Simulation summary

GaO₃Si (space group P-31m, trigonal) was studied in DFT (r2SCAN), where its shear modulus equals 80 GPa and its tensile modulus equals 205 GPa.

Within r²SCAN+U, β-BaO₁₄P₄V₂ (remark: the magnetic order is undecided) is found to have a largest local moment of 1.54 Bohr magnetons, a μ_0M_s of 0.16 T and an energy by which FM order is favored over the best competing order of 0.0 meV per magnetic atom.

orthorhombic BiSbSe₃ was studied in hybrid DFT (HSE06), where its calculated min. direct gap equals 1.40 eV.

Within DFT (r2SCAN), Li2NbO3 (space group Immm) is found to have a volume of 9.1 Å^3/atom.

Pt3PbP (space group P4/nmm) was studied in DFT (r2SCAN), where its mass per unit volume equals 15.05 g/cm^3, its decomposition energy ΔEd (compound minus competing phases) equals 65 meV atom⁻¹, its cohesive energy of the solid equals 4.99 eV per atom and its density of states at the Fermi energy equals 0.69 per eV per atom.

Within DFT (r2SCAN), the (105) surface of Hf₄Ru₅Ta (space group P4/mmm, tetragonal) is found to have a surface energy σ of 2.39 J/m2.

L12 Co₃Ti was studied in DFT (r2SCAN), where its largest local moment equals 1.33 Bohr magnetons, its μ_0M_s equals 0.71 T and its absolute value of the spin polarization at EF equals 93 %.

Within r²SCAN+U, nickel metasilicate (space group C2/c, monoclinic) is found to have a magnetization M of 0.00 μB per atom.